Calculated properties

TiNb2WC2 (Pm), neutral titanium self-interstitial, 24-atom supercell, elemental reference states
functional: SevenNet-0 (machine-learned potential)
formation energy: 3.64 eV

MgCd2SSe2 (P3m1)
functional: PBEsol
remark: without LO-TO splitting
highest zone-center phonon: 275 cm-1

Mn2Rh3Sb (P-3m1)
functional: r²SCAN
density of states within about 0.2 eV of the Fermi level: 0.261 states/eV per atom
spin polarisation near the Fermi level: 81.97 %
shear modulus (Hill average): 78.50 GPa
Young's modulus (Hill average): 206.4 GPa
elastic constant C11: 309.8 GPa
elastic constant C12: 131.5 GPa

Mn2FePtNi4 (Cmmm)
functional: r²SCAN
calculated band gap: 0.00 eV

Ti5Ge3 (P63/mcm), yttrium substituting for titanium (15-fold site), site fraction 1/20
functional: r²SCAN
lattice constant a: 7.584 Å
lattice constant c: 5.244 Å
mean distance from the doped site to its 15 nearest neighbours: 3.126 Å
change in volume per atom: 2.370 %

cubic Laves phase ZrMo2, tantalum substituting for zirconium, site fraction 1/8
functional: PBEsol
substitution energy: 0.54 eV

(110)-oriented La5NS4 surface (I4/mmm), 11.5 Å thick film
functional: HISS
remark: doubtful: it includes the strain energy of another functional's geometry
surface energy: 0.52 J/m2

Pt3PdSe8 (R-3m), sheet, N = 2 layers
functional: r2SCAN+D3(BJ)-ATM
ionization potential: 5.52 eV

(010)-oriented Sc2InN3 surface (Pmmn), 6.8 Å thick film
functional: WC
remark: doubtful: it includes the strain energy of another functional's geometry
surface energy: 1.21 J/m2

Sn2Pt2S5Se3 (P3m1), gallium substituting for platinum (next to 6 S), site fraction 1/6
functional: r2SCAN+D3(BJ)
calculated widest gap near the Fermi level: 0.416 eV
calculated gap between filled and empty levels: 0.000 eV

LaPd2Al2 (P4/nmm), Zn substituting for Pd (4-fold site), 1 in 16
functional: PBEsol
density of states within about 0.4 eV of the Fermi level: 0.713 states/eV per atom

Hf4Zr3C7 (Cm), silicon substituting for carbon (site 4 of 7), site fraction 1/21
functional: r²SCAN
lattice constant a: 5.760 Å
lattice constant b: 3.326 Å
lattice constant c: 19.12 Å
mean distance from the doped site to its 6 nearest neighbours: 2.511 Å
change in volume per atom: 2.163 %